Within PBEsol, a nanosheet of WVSe4 is found to have a work function Φ of 5.38 eV.
A nanosheet of WSe2 (tungsten(IV) selenide) was studied in PBEsol, where its work function Φ equals 4.95 eV.
A nanosheet of VSSe (same cell size and shape as TiSSe) was studied in RPBE (remark: doubtful), where its work function Φ equals 5.35 eV.
A nanosheet of SnVSe4 (isotropic in-plane strain of +1.6%) was studied in PBEsol, where its work function Φ equals 5.52 eV.
A nanosheet of SnVS4 (isotropic in-plane strain of +2%) was studied in WC, where its work function Φ equals 6.04 eV.
A nanosheet of NbSSe (isotropic in-plane strain of -1%) was studied in PBEsol (remark: doubtful), where its work function Φ equals 5.63 eV.
Within MS2, a nanosheet of ordered Sn0.5Ge0.5Te2 is found to have a work function Φ of 5.16 eV.
Within SCAN, a nanosheet of MoTaSe4 (in-plane uniaxial ε = +2%, ⊥ shortest lattice translation, other dimensions kept constant) is found to have a work function Φ of 5.65 eV.
Within LDA+SOC, a nanosheet of MoReSe4 is found to have a work function Φ of 4.55 eV.
Within PBEsol, a nanosheet of ReMoS4 is found to have a work function Φ of 4.51 eV.
A sheet of AgGaSSe was studied in BLYP (remark: doubtful), where its work function Φ equals 5.18 eV.
Within revPBE, a sheet of NiSBr (+6% uniaxial strain along a shortest lattice vector) is found to have a work function Φ of 5.45 eV.
A nanosheet of AlGaMnS4 (uniaxial strain ε_yy = +1.5%, y in-plane and ⊥ shortest lattice vector) was studied in PBE (remark: doubtful), where its work function Φ equals 3.65 eV.
A nanosheet of AlCuPBr (isotropic in-plane strain of -0.5%) was studied in PBE (remark: doubtful), where its work function Φ equals 4.42 eV.
A nanosheet of FeMnSSe (uniaxial strain ε_yy = +2.4%, y in-plane and ⊥ shortest lattice vector) was studied in PBEsol (remark: doubtful), where its work function Φ equals 4.54 eV.
Within optB86b-vdW, a nanosheet of ReMo2WSe8 (same cell size and shape as WMo2ReS8) is found to have a work function Φ of 4.10 eV.
Within HSE06, a nanosheet of FeI2 (ferrous iodide) (remark: doubtful: this k-mesh is coarse for a metal) is found to have a work function Φ of 5.07 eV.
Within r²SCAN+rVV10, a nanosheet of ReWS3Se (remark: doubtful) is found to have a work function Φ of 4.54 eV.
Within r²SCAN+rVV10, a nanosheet of FeVCl6 is found to have a work function Φ of 6.43 eV.
Within WC, a nanosheet of MoSSe (remark: doubtful) is found to have a work function Φ of 5.05 eV.
A nanosheet of MoTiTe4 (same cell size and shape as WMoTe4) was studied in optB88-vdW, where its work function Φ equals 5.01 eV.
A nanosheet of TiSe2 (titanium(IV) selenide) was studied in PBEsol, where its work function Φ equals 5.34 eV.
A sheet of GeSc2Se2Te2 was studied in r2SCAN (remark: doubtful), where its work function Φ equals 5.17 eV.
A nanosheet of NbSe2 (niobium(IV) selenide) was studied in PBE+rVV10L, where its work function Φ equals 4.93 eV.